Simulation summary

DFT-r2SCAN run on HfTa5Mo4 (space group P4/mmm), (110) surface, 4.5 Å film (remark: doubtful) finished: density of states within about 0.2 eV of the Fermi energy = 1.065 states/eV per atom